With GGA-PBEsol, we obtain for TaNb5N6 (P-6m2, no. 187) a N(E) within ~0.4 eV of EF of 0.210 states/eV per atom.